PET-OMat-S (machine-learned potential) run on Mg3ZnO4 (Imm2), at 4 GPa finished: mean lattice thermal conductivity at 300 K = 24.21 W/(m K), mean lattice thermal conductivity at 300 K with a single isotope of each element = 25.14 W/(m K)
PET-OMAD-S (machine-learned potential) run on Li5NBr2 (Immm) finished: mean lattice thermal conductivity at 300 K = 1.901 W/(m K), mean lattice thermal conductivity at 300 K with a single isotope of each element = 1.914 W/(m K)
PET-OMat-S (machine-learned potential) run on NaIO3 (P63) finished: mean lattice thermal conductivity at 300 K = 1.160 W/(m K), lattice thermal conductivity across the c axis at 300 K = 1.219 W/(m K), lattice thermal conductivity along the c axis at 300 K = 1.042 W/(m K), mean lattice thermal conductivity at 300 K with a single isotope of each element = 1.160 W/(m K)
r2SCAN meta-GGA run on Ga4AsP3 (P-43m) finished: mean lattice thermal conductivity at 300 K = 49.96 W/(m K), mean lattice thermal conductivity at 300 K with a single isotope of each element = 52.05 W/(m K)
PET-OMAD-S+D3(BJ) (machine-learned potential) run on ordered AlAs0.75Sb0.25 (Pmm2), at 3 GPa finished: mean lattice thermal conductivity at 300 K = 26.25 W/(m K), mean lattice thermal conductivity at 300 K with a single isotope of each element = 26.49 W/(m K)
PET-OMAD-S (machine-learned potential) run on AlB2As3 (Imm2) finished: mean lattice thermal conductivity at 300 K = 103.0 W/(m K), mean lattice thermal conductivity at 300 K with a single isotope of each element = 104.2 W/(m K)
PET-OMat-S (machine-learned potential) run on Al2B3N5 (R3m), at 5 GPa finished: mean lattice thermal conductivity at 300 K = 91.48 W/(m K), lattice thermal conductivity across the c axis at 300 K = 109.1 W/(m K), mean lattice thermal conductivity at 300 K with a single isotope of each element = 95.76 W/(m K)
r2SCAN+D3(BJ) run on trigonal Se (P3121), +4.5% biaxial strain in the (0001) plane (remark: doubtful: two programs disagree under rev-vdW-DF2) finished: mean lattice thermal conductivity at 300 K = 1.301 W/(m K), lattice thermal conductivity across the c axis at 300 K = 0.387 W/(m K), mean lattice thermal conductivity at 300 K with a single isotope of each element = 1.318 W/(m K) [experimental value: unstrained Se (gray (trigonal), P3121): thermal conductivity 1.37 W/(m K) (in the basal plane, 273 K); unstrained Se (hexagonal, P3121): thermal conductivity 0.02 W/(cm K) (300 K)]
r2SCAN meta-GGA run on wurtzite GaAs, -1.5% biaxial strain in the (11-20) plane (remark: doubtful: two programs disagree under PBEsol) finished: mean lattice thermal conductivity at 300 K = 41.06 W/(m K), lattice thermal conductivity along the c axis at 300 K = 41.34 W/(m K), mean lattice thermal conductivity at 300 K with a single isotope of each element = 41.97 W/(m K) [experimental value: unstrained GaAs (F-43m): thermal conductivity 0.46 W/(cm K) (high resistivity)]
PET-MAD-S 1.6 (machine-learned potential) run on monoclinic HfO2 (P21/c) finished: mean lattice thermal conductivity at 300 K = 12.54 W/(m K), mean lattice thermal conductivity at 300 K with a single isotope of each element = 12.59 W/(m K) [experimental value: thermal conductivity 1.14 W/(m K) (monoclinic)]
DFT (PBEsol) run on zinc blende HgS (remark: doubtful) finished: mean lattice thermal conductivity at 300 K = 1.717 W/(m K), mean lattice thermal conductivity at 300 K with a single isotope of each element = 1.723 W/(m K)
PET-OMat-S (machine-learned potential) run on ZrSn3O8 (Pmmm) finished: mean lattice thermal conductivity at 300 K = 23.37 W/(m K), mean lattice thermal conductivity at 300 K with a single isotope of each element = 24.15 W/(m K)
PET-MAD-S 1.6 (machine-learned potential) run on Cd6SeTe5 (Pmm2) finished: mean lattice thermal conductivity at 300 K = 3.506 W/(m K), mean lattice thermal conductivity at 300 K with a single isotope of each element = 3.549 W/(m K)
PET-OMAD-S (machine-learned potential) run on GeSi3 (P-4m2) finished: mean lattice thermal conductivity at 300 K = 65.34 W/(m K), lattice thermal conductivity across the c axis at 300 K = 68.42 W/(m K), lattice thermal conductivity along the c axis at 300 K = 59.20 W/(m K), mean lattice thermal conductivity at 300 K with a single isotope of each element = 71.98 W/(m K) [experimental value: Si0.75Ge0.25 (alloy, amorphous): thermal conductivity 0.76 W/(m K) (film, differential 3-omega), thermal conductivity 0.76 W/(m K) (298 K, sputtered film, out-of-plane), thermal conductivity 0.76 W/(m K) (298 K, cross-plane, sputtered film)]
r2SCAN meta-GGA run on Na6OTe2 (P-3m1) finished: mean lattice thermal conductivity at 300 K = 1.004 W/(m K), lattice thermal conductivity across the c axis at 300 K = 0.921 W/(m K), lattice thermal conductivity along the c axis at 300 K = 1.171 W/(m K), mean lattice thermal conductivity at 300 K with a single isotope of each element = 1.006 W/(m K)
DFT (PBEsol) run on BeZnSn2As4 (I-4) (remark: doubtful) finished: mean lattice thermal conductivity at 300 K = 15.67 W/(m K), lattice thermal conductivity across the c axis at 300 K = 16.01 W/(m K), lattice thermal conductivity along the c axis at 300 K = 15.00 W/(m K), mean lattice thermal conductivity at 300 K with a single isotope of each element = 16.39 W/(m K)
r2SCAN meta-GGA run on ZrSnO4 (P21/c) (remark: doubtful: two programs disagree under PBEsol) finished: mean lattice thermal conductivity at 300 K = 18.21 W/(m K), mean lattice thermal conductivity at 300 K with a single isotope of each element = 18.58 W/(m K)
DFT (PBEsol) run on cubic CdSe (F-43m) finished: mean lattice thermal conductivity at 300 K = 9.045 W/(m K), mean lattice thermal conductivity at 300 K with a single isotope of each element = 9.369 W/(m K) [experimental value: CdSe (P63mc): thermal conductivity 9 W/(m K) (300 K, approximate)]
PET-MAD-S 1.6 (machine-learned potential) run on ordered In0.25Ga0.25Al0.5N (P-42m) finished: mean lattice thermal conductivity at 300 K = 93.83 W/(m K), lattice thermal conductivity across the c axis at 300 K = 100.7 W/(m K), lattice thermal conductivity along the c axis at 300 K = 80.05 W/(m K), mean lattice thermal conductivity at 300 K with a single isotope of each element = 95.89 W/(m K)
PET-MAD-S 1.6 (machine-learned potential) run on ThO2 (Fm-3m), at 12 GPa finished: mean lattice thermal conductivity at 300 K = 21.10 W/(m K), mean lattice thermal conductivity at 300 K with a single isotope of each element = 21.11 W/(m K) [experimental value: ThO2 (Fm-3m) at ambient pressure: thermal conductivity 13 W/(m K) (300 K)]
PET-MAD-S 1.6 (machine-learned potential) run on Sr2BeN2 (I4/mmm) finished: mean lattice thermal conductivity at 300 K = 8.291 W/(m K), lattice thermal conductivity across the c axis at 300 K = 8.350 W/(m K), lattice thermal conductivity along the c axis at 300 K = 8.174 W/(m K), mean lattice thermal conductivity at 300 K with a single isotope of each element = 8.318 W/(m K)
r2SCAN meta-GGA run on Al3As2N (Cmc21) finished: mean lattice thermal conductivity at 300 K = 38.73 W/(m K), mean lattice thermal conductivity at 300 K with a single isotope of each element = 38.73 W/(m K)
PET-OMat-S (machine-learned potential) run on CSi11 (P-4m2) finished: mean lattice thermal conductivity at 300 K = 36.43 W/(m K), lattice thermal conductivity across the c axis at 300 K = 38.55 W/(m K), lattice thermal conductivity along the c axis at 300 K = 32.19 W/(m K), mean lattice thermal conductivity at 300 K with a single isotope of each element = 37.42 W/(m K)
PET-OMAD-S (machine-learned potential) run on Ga3AlP4 (P3m1) finished: mean lattice thermal conductivity at 300 K = 48.84 W/(m K), lattice thermal conductivity across the c axis at 300 K = 54.15 W/(m K), lattice thermal conductivity along the c axis at 300 K = 38.24 W/(m K), mean lattice thermal conductivity at 300 K with a single isotope of each element = 50.49 W/(m K)